Simulation summary

[DD-r²SCANH with spin-orbit coupling] monoclinic NbYCa2O6 (space group P21/c): DD-r2SCANH minimum direct gap minus fundamental gap = 0.07 eV
[DD-r²SCANH with spin-orbit coupling] orthorhombic ZrBa2O4 (space group Pbam): DD-r2SCANH minimum direct gap minus fundamental gap = 0.11 eV
[DD-r²SCANH with spin-orbit coupling] YCuTeS (space group P21/c): DD-r2SCANH minimum direct gap minus fundamental gap = 0.00 eV
[DD-r²SCANH with spin-orbit coupling] cubic Ga5CuS8 (space group F-43m): DD-r2SCANH minimum direct gap minus fundamental gap = 0.18 eV
[DD-r²SCANH with spin-orbit coupling] PbCu2SiS4 (space group P3221): DD-r2SCANH minimum direct gap minus fundamental gap = 0.20 eV
[DD-r²SCANH with spin-orbit coupling] CuIn5S8 (space group F-43m): DD-r2SCANH minimum direct gap minus fundamental gap = 0.08 eV
[DD-r²SCANH with spin-orbit coupling] CaSeO3 (space group P21/c): DD-r2SCANH minimum direct gap minus fundamental gap = 0.27 eV
[DD-r²SCANH with spin-orbit coupling] orthorhombic GaAgO2 (space group Pna21): DD-r2SCANH minimum direct gap minus fundamental gap = 0.07 eV